First-principles data

With r2SCAN meta-GGA, we obtain for a film of crystalline WZrC₂ on amorphous Al₂O₃, interfacial oxygen 4.5 nm⁻² (remark: a learned potential made the glass) a work function of the parted electrode of 4.703 eV. Calculations on a film of Bi₃Ir on amorphous Al₂O₃ with r2SCAN meta-GGA (remark: a learned potential made the glass) yield a work function of the parted electrode of 3.989 eV and a unrelaxed work of separation of 0.177 J/m².